First-principles data

We ran phonons alone in r2SCAN, at 300 K on Ti7NbN8 (Fm-3m) and found that its conduction-electron mean free path at 300 K calculated with r2SCAN plus any correction for spin-orbit interaction is 2.7 nm and its ρ_ph(300 K) is 25.85 μΩ·cm.